{"formula": "Mn2ZnC", "sg": "No. 166", "xc": "r2SCAN meta-GGA", "magnetization M [μB per atom]": 1.24}
{"formula": "Ir3Pt", "sg": "No. 12", "case": "Ag on the Pt site, 1 in 9", "xc": "HSE06 hybrid DFT", "remark": "doubtful: it includes the strain energy of another functional's geometry", "substitution energy E_sub [eV]": 0.74}
{"formula": "FeAl5", "sg": "No. 11", "case": "neutral interstitial Fe, 36-atom cell", "xc": "SG4", "mean density of states in a window of roughly ±0.4 eV centred on E_F [states/eV per atom]": 0.431}
{"formula": "InGa2Al3Sb6", "sg": "Pm", "case": "Tl substituting for Ga (site 1 of 2), 1 in 8", "xc": "SG4", "remark": "doubtful: it includes the strain energy of another functional's geometry", "substitution energy E_sub [eV]": 0.68}
{"formula": "Mn3Ga2Al", "sg": "No. 65", "case": "(100) surface, 3.8 Å film", "xc": "HSE06 hybrid DFT", "work function [eV]": 4.09}
{"formula": "Ag2Al3", "sg": "No. 166", "case": "(10-11) surface, 7.6 Å film", "xc": "DFT (PBEsol)", "mean density of states in a window of roughly ±0.2 eV centred on E_F [states/eV per atom]": 0.341}
{"formula": "LuBiO4", "sg": "No. 15", "case": "neutral vacancy on the Lu sublattice, 24-atom cell, from the pure elements", "xc": "DFT (PBEsol)", "remark": "doubtful: the cell isn't fully relaxed", "formation enthalpy [eV]": 14.35}
{"formula": "SrAu2SiSe4", "sg": "I222", "case": "(010) surface, 11.6 Å film", "xc": "HISS", "computed direct gap E_g,dir [eV]": 2.501}
{"formula": "Mo2SSeTe2", "sg": "No. 8", "case": "sheet, 2 layers", "xc": "rVV10", "energy of cleavage [J m⁻²]": 0.49}
{"formula": "RbHoS2", "sg": "No. 166", "case": "(11-20) surface, 4.0 Å film", "xc": "DFT (PBEsol)", "remark": "not the ground state", "surface formation energy [J m⁻²]": 0.49}
{"formula": "CdHgTe2", "sg": "No. 122", "case": "(110) surface, 13.8 Å film", "xc": "EV93", "valence band maximum below the vacuum level [eV]": 4.78}
{"formula": "rock-salt lead selenide", "case": "Pt on the Pb site, 1 in 16", "xc": "r2SCAN meta-GGA", "remark": "doubtful: the moment doesn't fit the electron count, so bands are partly filled on this k-mesh", "net spin magnetisation per cell [Bohr magnetons]": 0.510, "max. atomic spin moment m_s [Bohr magnetons]": 0.185}
{"formula": "RbHgF2Br", "sg": "No. 11", "case": "(110) surface, 15.6 Å film", "xc": "DFT (PBEsol)", "E_vac − E_CBM [eV]": 4.31}
{"formula": "Ba2Au6ZnGa", "sg": "No. 166", "case": "Cd on the Ga site, 1 in 4", "xc": "HSE06 hybrid DFT", "mean density of states in a window of roughly ±0.4 eV centred on E_F [states/eV per atom]": 0.363}
{"formula": "AgP3O8", "sg": "C2/m", "case": "(110) surface, 12.3 Å film", "xc": "HISS", "E_vac − E_CBM [eV]": 2.88}
{"formula": "V4AuC2S", "sg": "No. 187", "case": "Fe on the vanadium site (site 2 of 2), 1 in 16", "xc": "r2SCAN meta-GGA", "mean density of states in a window of roughly ±0.4 eV centred on E_F [states/eV per atom]": 0.687}
{"formula": "Mg5Rh4Ga2", "sg": "No. 2", "case": "(001) surface, 14.9 Å film", "xc": "r2SCAN+D3(BJ)-ATM+SOC", "mean density of states in a window of roughly ±0.2 eV centred on E_F [states/eV per atom]": 0.343}
{"formula": "thallium(I) oxide (Tl2O)", "sg": "No. 166", "case": "neutral vacancy on the Tl sublattice (site 2 of 2), 24-atom cell", "xc": "rVV10", "remark": "doubtful: the moment doesn't fit the electron count, so bands are partly filled on this k-mesh", "net spin magnetisation per cell [Bohr magnetons]": 0.852, "max. atomic spin moment m_s [Bohr magnetons]": 0.146}
{"formula": "6H-zinc sulphide", "case": "Sb on the Zn site (site 2 of 3), 1 in 18", "xc": "DFT (PBEsol)", "remark": "doubtful", "computed width of the largest electronic gap close to E_F [eV]": 1.079, "measured": "undoped ZnS (6H, P63mc): band gap 3.84 eV"}
{"formula": "Bi2AsTe", "sg": "No. 166", "case": "(10-10) surface, 5.2 Å film", "xc": "r2SCAN+SOC", "work function [eV]": 4.21}
{"formula": "Al6As5Sb", "sg": "No. 146", "xc": "TPSSh", "computed width of the largest electronic gap close to E_F [eV]": 2.153, "computed E_gap (HOMO-LUMO) [eV]": 2.153}
{"formula": "Mn2Fe2Co", "sg": "No. 160", "xc": "r2SCAN meta-GGA", "mean atomic volume [Å³ per atom]": 10.1}
{"formula": "TiW3N4", "sg": "No. 44", "case": "(100) surface, 7.1 Å film", "xc": "DFT (PBEsol)", "work function [eV]": 4.54}
{"formula": "foordite (tin niobate)", "case": "(001) surface, 8.3 Å film", "xc": "optPBE-vdW", "E_vac − E_CBM [eV]": 4.47}